First-principles data

[rev-vdW-DF2] Mg4PdAg2 [R-3m], Pt substituting for Ag, 1 in 8: D(E) averaged from about 0.4 eV below to about 0.4 eV above EF = 0.327 states/eV per atom
[r²SCAN] Be₂Re, thin (101̄0)-oriented layer, thickness ≈ 11 Å, Hf substituted for the outermost Be: work function Φ = 3.73 eV